Simulation summary

With PBE, we obtain for the point defect Bi_Sn (site 3 of 3) in SnSiC2 [No. 156] (16.7% Bi doping) a total spin magnetic moment of the cell of 1 μ_B and a largest on-site spin moment of 0.240 μ_B.
With r2SCAN, we obtain for the point defect Al_Ca in CaMgF4 [No. 109] (sublattice concentration 1/4) (remark: doubtful) a total spin magnetic moment of the cell of 0.481 μ_B and a largest on-site spin moment of 0.061 μ_B.
With PBE, we obtain for Zr substituting for Ta in monoclinic LaTaO4 [P21/c] (1 in 4) a total spin magnetic moment of the cell of 0.924 μ_B and a largest on-site spin moment of 0.092 μ_B.
With AM05, we obtain for the point defect Au_Cd in CdHgSSe [No. 160] (sublattice concentration 1/7) (remark: doubtful) a total spin magnetic moment of the cell of 0.461 μ_B and a largest on-site spin moment of 0.102 μ_B.